Computed values

* bare Ta(110), ordered monolayer of the carboxylic acid C13H26O2 (R-COOH → RCOO* + ½ H2, R = dodecyl), 4.35 molecules per nm², 1 per cell: r²SCAN+rVV10 on rev-vdW-DF2 geometries (remark: not checked against measurements; a carboxylate has bent over, and binds through its carbon too) grafting energy per molecule from the vapour onto the ungrafted surface (favourable when negative) -4.57 eV
* TiSi in Pnma, boron interstitial (B_i): r²SCAN + defect scattering theory (remark: not checked against measurements; only the initial slope, as a whole at.% may add far less) average residual resistivity per at.% over crystal directions, dilute limit 28.6 μΩ cm per at.%, dilute-limit defect resistivity per at.% for current along a 30.1 μΩ cm per at.%, Δρ0,b/c in the dilute limit 32.7 μΩ cm per at.%, specific residual resistivity along the c axis (dilute limit) 23.0 μΩ cm per at.%
* Mo(CH2CHCH2)Cp(CO)2 adsorbed on Mo(110) precovered with 1.1 (Cp) per nm², surface cell area 1.75 nm²: r²SCAN+rVV10//rev-vdW-DF2 (remark: the same calculation in rev-vdW-DF2 missed its lab check on clean surfaces; it may split as it lands) adsorbate binding energy (negative = attractive) -5.71 eV, ΔΔE_ads vs. clean surface (positive = weaker binding) 0.04 eV
* gas-phase dissociative ionization e⁻ + Ni(CO)2(NCMe) → Ni(CO)2⁺ + MeCN + 2 e⁻, NCMe: acetonitrile: ωB97M-V//ωB97X-D3(BJ) (remark: not checked against measurements; far from the other functionals; the double hybrid and the other functionals disagree) 0 K thermochemical threshold energy 8.11 eV
* single interstitial Ir atom in a-HfO2, charge state -1, EF at midgap, averaged over the lowest-energy site of each cell: r²SCAN (remark: not checked against measurements; a learned potential made the glass; the glass settled further in some cells) incorporation energy with respect to bulk Ir 3.91 eV, insertion energy relative to an isolated Ir atom -3.19 eV
* amorphous SiO2 with 4.1 OH per nm², C atom (in C4H12N, which has no bond to the surface; bonded to 3 H and C; 2.6 Å above the adsorbate-free surface's top heavy atom) of reacted HNEt2 (turned into C4H12N (with H from the slab, with no bond to the surface)), coverage 0.69 per nm²: HSE06 ΔSCF on r²SCAN+rVV10 geometries (remark: not checked against measurements; one small patch, and a learned potential made the glass; the surface is metastable, as it has a lower form; other products may be lower) core-level C 1s binding-energy shift (relative to C bonded to 3 H and C in gaseous HNEt2) 0.79 eV
* the reaction Al(CH3)Cl* → AlCl* + CH3* on Al/Ni-terminated NiAl(110): optB88-vdW//rev-vdW-DF2 (remark: this method puts whole depositions too far uphill) surface reaction energy ΔE, each adsorbate in its own cell 0.68 eV
* the gas-phase ion-pair formation e⁻ + ZrCl2(OH)2 → ZrCl2(OH)⁺ + OH⁻ + e⁻: PBE0-D3(BJ)//ωB97X-D3(BJ) (remark: not checked against measurements) 0 K thermochemical threshold energy 11.03 eV
* fluorite-type CoSi2 in Fm-3m, As on Si's site next to a vacancy of Si, in the lowest form on its migration path: PBEsol (remark: a rival form or path lies close; not checked against measurements) relaxation volume -2.1 Å3
* RhAl in Pm-3m, free-standing 0.81 nm diameter [111] nanowire, 20 atoms per repeat, as Al10Rh10: RPBE on rescaled r²SCAN geometries (remark: not checked against measurements) excess energy with respect to bulk at 0 K 0.823 eV atom⁻¹, (E − E_bulk)/A at 0 K (A the nominal surface area) 1.96 J/m2
* interstitial H near the interface of SiO2 with the polar 4H-SiC faces, (0001) and (000-1), 1.6 Å into the amorphous SiO2 from interface 1, the Si face, (0001), of 4H-SiC against SiO2, bonded to 1 O at charge +1, bonded to 1 Si at charge -1, Fermi level at the VBM of 4H-SiC, against H2 molecules: r²SCAN (remark: one site in one model; its depth differs with its charge; not checked against measurements) ΔHf (q = -1) 3.60 eV
* one niobium atom incorporated on the scandium sublattice of Al3Sc at 4.9 Å below the Al/Sc-terminated (111) face: RPBE on rescaled rev-vdW-DF2 geometries (remark: the same calculation in rev-vdW-DF2 missed its lab check on pure metals) substitution energy of Nb for Sc relative to bulk Nb and bulk Sc 0.47 eV
* bond scission of adsorbed RhO(CH2CHCHCH2) that gives Rh(CH2CHCHCH2)* and O* on rhodium (111): r²SCAN+rVV10//rev-vdW-DF2 (remark: this method puts whole depositions too far uphill; the slab's lower magnetic state isn't used) surface reaction energy ΔE, each adsorbate in its own cell -0.17 eV
* gaseous BeI2⁻, doublet, anion of: beryllium diiodide: ωB97X-D3(BJ) distance from the beryllium centre to a ligand iodine atom 2.329 Å, angle I-Be-I 118 °
* CsCl-type ScRh, cell and coordinates from the r²SCAN meta-GGA: r²SCAN + Boltzmann transport with a constant mean free path (remark: this method missed its lab check; the bands' parts of the mean Hall coefficient nearly cancel, so unequal scattering could change even its sign) 1/(e·abs(mean RH)) at 295 K 4.06 ×10²² cm⁻³, Hall mobility per nanometre of carrier mean free path (T = 295 K) 0.881 cm²/(V s)
* an isolated pair of neutral Tc and Bi atoms, lowest electronic state found: scalar-relativistic r²SCAN highest occupied one-electron energy level at an internuclear separation of 0.4 Å -3.97 eV, highest occupied one-electron energy level at an internuclear separation of 0.45 Å -3.82 eV, highest occupied one-electron energy level at an internuclear separation of 0.5 Å -5.16 eV, highest occupied one-electron energy level at an internuclear separation of 0.6 Å -4.22 eV, highest occupied one-electron energy level at an internuclear separation of 0.7 Å -4.36 eV, highest occupied one-electron energy level at an internuclear separation of 0.8 Å -4.42 eV
* reaction Ru(dmbd)* → Ru* + dmbd* on Ru(10-11), dmbd: 2,3-dimethylbutadiene: rev-vdW-DF2 (remark: this method missed its lab check; an earlier saddle may be higher) forward barrier Ea,fwd, referenced to the adsorbed reactant 0.41 eV
* As-doped 4H-SiC (P6₃mc, 1.0×10²¹ cm⁻³, 2.08% of Si sites substituted), periodic array of neutral dopants, site beside 4 C (quasi-cubic), at the undoped r2SCAN lattice, a competing form, moved to the site beside 4 C (hexagonal), site symmetry 3m: r²SCAN (remark: not checked against measurements) excess energy over the preferred structure with the dopant on a site of 3m symmetry 0.03 eV, mean nearest-neighbour distance of arsenic 1.932 Å, smallest interatomic separation between As and its nearest neighbors (NN) 1.930 Å, longest As nearest-neighbor bond length 1.940 Å, displacement Δr of As relative to the host lattice site 0.01 Å
* gas-phase dissociative electron attachment e⁻ + TaCl4(NMe2) → TaCl4 + NMe2⁻: r²SCAN-D4//ωB97X-D3(BJ) (remark: not checked against measurements) 0 K thermochemical threshold energy 2.74 eV
* amorphous In-Ga-Zn-O (In:Ga:Zn = 1:1:2), Zn atom (neighbours O at 1.83, 1.85 and 1.99 Å; nearest metal Ga at 2.75 Å; 2.39 Å from the defect) at an O vacancy (charge +2; the missing O was bonded to 1 Ga and 2 Zn; nearest metals Zn at 2.4 Å, Zn at 2.5 Å, Ga at 3.0 Å, Zn at 3.6 Å and Zn at 3.6 Å): r²SCAN (remark: such values missed their lab check; a learned potential made the glass; the sign means little, as η is near 1) ⁶⁷Zn NQCC (C_Q) 48.3 MHz, quadrupolar asymmetry parameter ηQ 0.83
* bare Cu(111) surface, ordered monolayer of the carboxylic acid C13H26O2 (R-COOH → RCOO* + ½ H2, R = dodecyl): r²SCAN+rVV10 on rev-vdW-DF2 geometries (remark: this kind of calculation missed its lab check) surface density that minimises the energy per adsorbed molecule (3.64, 4.55 and 5.21 compared) 5.21 molecules/nm²
* AlN, pair made of a hydrogen interstitial and a hydrogen interstitial (H_i–H_i), charge -1, spin 1/2, about C3v symmetry, nucleus: N with 4 Al at 1.84 to 1.92 Å, 2.14 Å from the atom with the most spin, mean of 3 alike: HSE06 (remark: this charge is never the stable one) local p-channel spin population (PAW-sphere projection) 0.061 electrons
* clean Si(100)-p(2×2) with buckled dimers, C atom (bonded to O and W, and to Si of the surface) of intact adsorbed W(CO)6, adsorption density 0.85 nm⁻²: r²SCAN+rVV10 (remark: at best metastable, as a reacted form is lower) C–O bond length 1.31 Å, C–W bond length 2.15 Å, C–Si bond length to the surface 1.96 Å, vertical position with respect to the top non-H surface atom prior to adsorption 1.3 Å
* H⁻ production by DEA to gas-phase CoH(CO) with Co(CO) as the neutral fragment: CCSD(T)//ωB97X-D3(BJ) (remark: not checked against measurements) 0 K thermochemical threshold energy 2.24 eV